- (F + P)/Si(111) at coverages θ_F = 2/3 and θ_P = 1/3: VASP (PBE) grafting energy (ΔE_graft) -0.604 eV per site, surface ionization potential 6.23 eV, surface electron affinity 5.65 eV
- P/Ge(111) at +2.5% strain: our DFT code (LDA) grafting energy (ΔE_graft) 1.03 eV per site, surface ionization potential 5.50 eV, surface electron affinity 5.50 eV
- Ge(111) surface with 2/3 ML CH₃ and 1/3 ML H at a strain of +3%: PBEsol grafting energy (ΔE_graft) 0.304 eV per site
- −2.3% strained C-terminated 3C-SiC(111) surface functionalized with ⅔ CN and ⅓ P: PBEsol grafting energy (ΔE_graft) 0.382 eV per site
- CN on Si(111) at −1.03% strain: VASP (PBE) grafting energy (ΔE_graft) 0.115 eV per site, surface ionization potential 8.84 eV, surface electron affinity 8.36 eV
- ⅔ H + ⅓ SH on Si(111) at −1.5% strain: PBEsol grafting energy (ΔE_graft) -0.143 eV per site
- ⅔ H + ⅓ Cl on the C face of 3C-SiC(111) at −0.5% strain: PBEsol grafting energy (ΔE_graft) 0.283 eV per site
- Si(111) surface strained by +0.5% with CF₃ groups, H atoms and P atoms each occupying one third of the sites: PBEsol grafting energy (ΔE_graft) 0.194 eV per site
- C-face 3C-SiC(111) terminated with 2/3 N and 1/3 CH₃ under +1% strain: PBEsol grafting energy (ΔE_graft) -0.352 eV per site
- (111) face of diamond strained by −1% with two-thirds of its sites occupied by hydrogen and one-third by fluorine: PBEsol grafting energy (ΔE_graft) 0.270 eV per site
- +2.5% strained C-terminated 3C-SiC(111) surface functionalized with ⅔ NC and ⅓ P: our DFT code (LDA) grafting energy (ΔE_graft) 0.420 eV per site, surface ionization potential 10.0 eV, surface electron affinity 8.84 eV